DFT results

| Crystal | Symmetry | System | Functional | Remark | Result |
|---|---|---|---|---|---|
| CH<sub>3</sub>O(ads) on the mixed Ni–Si termination of NiSi(010) (unit cell edges b < a < c) | - | - | optB88-vdW//rev-vdW-DF2 | the same calculation in rev-vdW-DF2 missed its lab check | formation energy E<sub>f</sub> with respect to gaseous CH<sub>4</sub>, H<sub>2</sub>O and H<sub>2</sub> -0.28 eV |
| alpha-quartz SiO2 | P3221 | B on Si's site next to P on Si's site, charge -1, spin 1/2, about C1 symmetry, nucleus: O with 1 B at 1.49 Å and 1 P at 1.60 Å, 1.6 Å from the atom with the most spin | r2SCAN on HSE06 geometries | this charge is never the stable one; in a test radical the isotropic part was over 25% off the all-electron value | isotropic ¹⁷O hyperfine constant A<sub>iso</sub> -100 MHz; uniaxial hyperfine constant b of the oxygen-17 nucleus (A∥ = a + 2b) -35.5 MHz |
| gaseous SeOF4 | - | name: tetrafluorooxoselenium | ωB97M-V//ωB97X-D3(BJ) | - | F 2p character of the excess-electron orbital in the relaxed anion 55 %; Se 4s character of the excess-electron orbital in the relaxed anion 22 %; Se 4p character of the excess-electron orbital in the relaxed anion 15 %; O 2p character of the excess-electron orbital in the relaxed anion 4 %; RMS radius of the excess-electron orbital in the relaxed anion 1.7 Å |
| dication [Ni(C<sub>2</sub>H<sub>3</sub>N<sub>3</sub>)(H<sub>2</sub>O)<sub>5</sub>]²⁺ in water | - | octahedral, triplet, ligand bound by 1 ring N, protonated at ring N; ligand, in any protonation state: 1,2,4-triazole | B3LYP-D4/C-PCM with no outer waters | - | O–H bond length for the most positively charged H 0.971 Å; ZPE correction 489.1 kJ/mol; ligancy of Ni 6 |
| gas-phase dissociation Ga(iPr)3 → Ga(iPr)2 + iPr | - | - | r2SCAN-D4//ωB97X-D3(BJ) | not checked against measurements | bond dissociation energy at 0 K 2.45 eV |
| wz-GaN:Zn,Hf with 16.7% Zn and 16.7% Hf as percentages of all cation sites | - | zero external stress, random alloy modelled by one Ga<sub>32</sub>Zn<sub>8</sub>Hf<sub>8</sub>N<sub>48</sub> SQS, no domain walls | PBEsol | not checked against measurements | elastic modulus C11 283 GPa; elastic modulus C12 130 GPa; elastic modulus C13 112 GPa; elastic modulus C33 259 GPa; elastic modulus C44 73 GPa |
| Mg in place of one Si atom 0.5 Å below the Si-terminated tetragonal WSi2(112) surface | - | - | rev-vdW-DF2 | - | height h of Mg above the top atoms of the bare surface 0.08 Å; off-centre displacement of the magnesium atom 0.61 Å; nearest-neighbor Mg–Si distance 2.73 Å; nearest-neighbor Mg–W distance 2.88 Å; q<sub>Bader</sub>(Mg) 1.39 e; maximum host-atom displacement 0.18 Å |
| gas-phase dissociative ionization e⁻ + LaCl2(NEtMe) → LaCl2⁺ + NEtMe + 2 e⁻ | - | - | ωB97M-V//ωB97X-D3(BJ) | not checked against measurements | 0 K thermochemical threshold energy 9.69 eV |
| interstitial O in amorphous In-Zn oxide (In:Zn = 2:1) | - | at a site where it rests at charge 0 as a peroxide ion, with O bonded to Zn at 1.96 Å, In at 2.20 Å, In at 2.56 Å, and O bonded to Zn at 2.03 Å, In at 2.23 Å | HSE06 (relaxed in HSE06) | a learned potential made the glass; not checked against measurements, and a related check on crystals missed; the RPA puts such levels lower in energy; one site in one model; the glass itself moved as HSE06 relaxed it | (0/2-) charge transition level below the CBM 0.43 eV |
| amorphous In-Ga-Zn-O (In:Ga:Zn = 1:3:6) | - | O atom (neighbours Ga at 1.84 Å (which has 3 O), Ga at 1.84 Å (4 O), Zn at 1.97 Å (4 O); 3.09 Å from the defect) at an O vacancy (charge +1; the missing O was bonded to 2 Ga and 2 Zn; nearest metals Ga at 1.8 Å, Zn at 1.9 Å, Ga at 2.4 Å, Zn at 2.4 Å and Ga at 3.5 Å) | r2SCAN | not checked against measurements; a learned potential made the glass; this form is never the stable one in HSE06 | ¹⁷O isotropic hyperfine coupling constant -35.3 MHz; ¹⁷O hyperfine principal value (smallest in magnitude) -21.1 MHz; ¹⁷O hyperfine coupling A<sub>yy</sub> (intermediate-magnitude principal value) -21.3 MHz; principal ¹⁷O hyperfine coupling constant of largest magnitude -63.5 MHz |
| H loss from cyclo[C(CHCH<sub>2</sub>)CHCHCHCH]* to the surface, giving cyclo[C(CHCH)CHCHCHCH]* + H*, on Ni(111) | - | - | rev-vdW-DF2 | not checked against measurements | ΔE of reaction with adsorbates at infinite separation -0.01 eV |
| H_i point defect near the interface of a-HfO<sub>2</sub> on a-Al<sub>2</sub>O<sub>3</sub> | - | d = 0.8 Å from interface 2 into a-Al<sub>2</sub>O<sub>3</sub>, bonding: 1 O (q = +1), 2 Hf (q = -1) | HSE06 | one site in one model; its depth differs with its charge | integrated spin density in charge state +1 0.00 μB; shortest bond length of the H atom, to O, charge state +1 1.012 Å; IAO partial charge on H (charge state +1) 0.37 e |
| bare Mo(110) surface | - | reaction Al(iBu)3 → Al(iBu)2* + iBu* (Al(iBu)3 = triisobutylaluminium), slab cell with a surface area of 1.54 nm² | rev-vdW-DF2//r2SCAN+rVV10 | not checked against measurements | reaction energy to the adsorbed products, relative to the separated reactants -3.26 eV |
| short-circuited capacitor of tetragonal P4mm PbTiO<sub>3</sub>(001) with Ru-terminated RuAl(001) electrodes | - | thickness 17 cation planes, terminated by TiO<sub>2</sub>, RuAl in the CsCl structure strained to match the ferroelectric, abrupt junctions, single-domain state | TASK on r2SCAN+rVV10 geometries | not checked against measurements; the electrode is strained by up to 8.0%; carriers spilled into the film in r2SCAN+rVV10, so barriers and fields reflect a pinned band edge, not the interface | out-of-plane electric field in the film (negative when opposite to the polarization) -3.5 MV/cm |
| gaseous CS | - | name: carbon monosulfide | ωB97M-V//ωB97X-D3(BJ) | - | energy of the optimised cation relative to the vertically ionised molecule -0.06 eV |
| freestanding (0001)-oriented α-Al<sub>2</sub>O<sub>3</sub> (corundum structure, R-3c) film 8 cation layers thick | - | hkl in the 4.8 × 4.8 × 13.0 Å cell setting, 1 H<sub>2</sub>O/20 Å² adsorbed on each face | r2SCAN+rVV10 | not checked against measurements; sensitive to the arrangement of H; the k-mesh can miss a band edge | E<sub>ea</sub> relative to the bulk conduction-band edge (mean of both sides) 0.62 eV |
| OsSc<sub>3</sub>C<sub>4</sub> | Immm, no. 71 | relaxed using the r2SCAN functional, a the shortest axis and c the longest | r2SCAN | - | ⟨v<sub>F</sub>⟩ 4.61 ×10⁵ m/s |
| CHCHCHCO adsorbed on Rh(111) | - | - | rev-vdW-DF2 | - | shortest adsorbate-to-substrate C–Rh bond distance 2.04 Å; shortest adsorbate-to-substrate O–Rh bond distance 2.11 Å; longest intra-adsorbate C-H bond length 1.13 Å; length of the longest C-C bond within the adsorbed species 1.46 Å; d_C–O of the adsorbed species 1.27 Å |
| clean Si(001)-2×1, strained by −3.0% in its plane | - | reaction AsH3(g) → AsH2* + H* (dissociative adsorption) at the two atoms of one dimer (bare Si and bare Si), 2.22 nm² cell | r2SCAN+rVV10 | this method missed its lab check on barriers | surface reaction barrier from the adsorbed reactant, E<sub>act</sub> 0.64 eV; ΔE‡ measured from the infinitely separated reactants -0.38 eV; activation energy for the back reaction 2.08 eV |
| gas-phase reaction AsH2(iPr) → AsH3 + propene | - | - | transition-state theory on r2SCAN-D4//PBE0-D3(BJ) | not checked against measurements | log10(k∞/s⁻¹) at 200 °C -11.8; log10(k∞/s⁻¹) at 300 °C -7.3; log10(k∞/s⁻¹) at 400 °C -4.2 |
| Ti–Se pair (neutral atoms, isolated) | - | zero of energy at infinitely separated atoms, lowest electronic state obtained | scalar-relativistic LDA | not checked against measurements | interaction energy at a separation of 0.25 Å 8047.4 eV; interaction energy at a separation of 0.3 Å 5237.2 eV; interaction energy at a separation of 0.35 Å 3612.4 eV; interaction energy at a separation of 0.4 Å 2549.4 eV; interaction energy at a separation of 0.45 Å 1776.8 eV; interaction energy at a separation of 0.5 Å 1271.0 eV |
| a free-standing (110) film of 5 cation layers cut from monoclinic (P21/c) HfO2 | - | bare | r2SCAN+rVV10 | not checked against measurements | average bond distance in metal layer 1 counting from the face with the higher vacuum energy 2.040 Å; average bond distance in metal layer 2 counting from the face with the higher vacuum energy 2.137 Å; average bond distance in metal layer 3 counting from the face with the higher vacuum energy 2.118 Å; average bond distance in metal layer 4 counting from the face with the higher vacuum energy 2.123 Å; average bond distance in metal layer 5 counting from the face with the higher vacuum energy 2.063 Å |
| short-circuited Pt(001)/BaTiO<sub>3</sub>(001)/Pt(001) capacitor with a tetragonal P4mm film | - | 17 cation planes thick, ending in TiO2, fcc Pt strained to fit the film, abrupt single-domain model, at the interface that the polarization points away from | r2SCAN+rVV10 | not checked against measurements | interlayer spacing between the last cation layer of the film and the first electrode layer 2.13 Å; rumpling of the electrode's first atomic plane 0.00 Å; QTAIM charge per unit area on the closer half of the electrode 0.34 e/nm²; ⟨q<sub>Bader</sub>⟩ of the film's outermost O atoms -1.14 e; signed distance from the film's outermost cation plane to its outermost oxygen atom (outward positive) 0.02 Å |
| amorphous In-Ga-Zn-O (In:Ga:Zn = 1:1:4) | - | O atom (neighbours Zn at 1.99 Å (which has 3 O), Zn at 2.00 Å (4 O), Zn at 2.03 Å (4 O), In at 2.10 Å (5 O); 3.02 Å from the defect) at interstitial H (charge -1; as H on metal; nearest metals Zn at 1.7 Å, Zn at 1.7 Å, In at 2.8 Å, Ga at 3.0 Å and Zn at 3.4 Å) | r2SCAN | such values missed their lab check; a learned potential made the glass; usually not the lowest form at this charge | ¹⁷O NMR quadrupolar coupling parameter C_Q 2.70 MHz; quadrupolar asymmetry parameter η<sub>Q</sub> 0.48 |